Simulation summary

interstitial oxygen near the interface between amorphous HfO2 and the underlying amorphous In3GaZn2O8, 0.8 Å into the amorphous HfO2 from interface 2, bonded to 3 Hf + 1 Zn at charge 0, bonded to 3 Hf + 1 Zn at charge -2; HSE06 (remark: one site in one model; this method missed its lab check); (0/-2) charge transition level above the a-In3GaZn2O8 VBM: 1.92 eV; trap depth below the conduction band of amorphous In3GaZn2O8, 0/-2 transition: 0.34 eV; (0/-2) charge transition level above the a-HfO2 VBM: 1.88 eV; trap depth below the conduction band of amorphous HfO2, 0/-2 transition: 3.67 eV